First-principles data

Q: What does DFT (r2SCAN) give for the (1 0 0) facet of tetragonal CrRu4Ga3 (#139)?
A: The E_surf is 2.05 J m-2.